Simulation summary

1. rutile tin(IV) oxide (space group P4_2/mnm), Ta_{Sn}–Zn_{Sn}, charge 0, spin 1/2, about Cs symmetry, nucleus: Sn with 6 O at 2.01 to 2.08 Å, 4.7 Å from the atom with the most spin: HSE06 (remark: the isotropic part lacks core polarization) principal ¹¹⁹Sn hyperfine value (smallest in size) 14.4 MHz, principal ¹¹⁹Sn hyperfine value (middle in size) 14.5 MHz, principal ¹¹⁹Sn hyperfine value (largest in size) 15.4 MHz